Calculated properties

crystal & symmetry & case & method & result \\
\hline
hafnium zinc nitride (Hf$_{6}$Zn$_{6}$N) & Fd-3m & - & r²SCAN & formation energy from the elements -0.55 eV per atom \\
Tm-Pt compound TmPt & P6$_{3}$/mmc & - & r²SCAN & cell volume per atom 22.3 Å³ per atom \\
Sc3Zr7Mo2N12 & C2/m & - & r²SCAN & formation energy from the elements -1.77 eV per atom \\
PdOsO4 & Cmmm & - & r²SCAN & crystal density 9.14 g cm⁻³; energy relative to competing phases 30 meV atom⁻¹; crystal binding energy relative to isolated atoms 4.80 eV per atom; total density of states (TDOS) at E$_{F}$ 0.24 per eV per atom \\
Ba$_{6}$O$_{18}$Ta$_{3}$WZn$_{2}$ & I4/mmm & - & r²SCAN & crystal density 7.94 g cm⁻³; energy relative to competing phases 34 meV atom⁻¹; crystal binding energy relative to isolated atoms 6.25 eV per atom \\
NiIrSb2 & Pnnm & - & r²SCAN & energy relative to competing phases 39 meV atom⁻¹ \\
Ni3In6Te & Fmm2 & (111) surface, no spin & r²SCAN & surface energy per unit area 0.59 J m⁻² \\
Lu-Ru-Al compound Lu$_{2}$RuAl & P4/mmm & - & r²SCAN, quasi-harmonic to first order & thermal expansion coefficient along the c axis at 300 K calculated with r2SCAN 14.3 10⁻⁶/K \\